Calculated properties

[DFT (LDA)] TaNbW4Mo10 in P4/mmm (remark: doubtful: it includes the strain energy of another functional's geometry): ΔE_f = -0.1 eV/atom
[DFT (r2SCAN)] monoclinic In2CaTeS3 in C2, No. 5: ΔE_f = -1.0 eV/atom